## reconstructed, initially unterminated m-HfO₂(001) with 2 Cl substituting for each O (5.7 per nm²), recoil ejection of HfCl from the surface, outward normal recoil of the entire HfCl group, E = 10.42 eV (2 Hf-O + 3 Hf-Cl bonds to the substrate, Hf depth 2.26 Å from the topmost atom), 1.06 nm² lateral cell, 0 K, 1 trajectory, ejected fragment = kicked atoms + ligands carried along − any that split off
r2SCAN molecular dynamics results
remark: may be off, as the trajectory didn't conserve energy well
maximum force holding the departing fragment back: 7.21 eV/Å
vertical rise of the escaping fragment at the force maximum: 1.17 Å

## HF-modified (5.2 nm⁻²) reconstructed a-InGaZnO₄ surface with OH, recoil ejection of Zn(OH2) from the surface, outward normal recoil of the entire Zn(OH₂) group, E = 14.45 eV (2 Zn-O + 2 Zn-F bonds to the substrate, Zn depth 2.09 Å from the topmost atom), 1.16 nm² lateral cell, 0 K, 1 trajectory, ejected fragment = kicked atoms + ligands carried along − any that split off
r2SCAN molecular dynamics results
remark: may be off, as the trajectory didn't conserve energy well; a learned potential made the glass
maximum force holding the departing fragment back: 5.57 eV/Å
vertical rise of the escaping fragment at the force maximum: 2.21 Å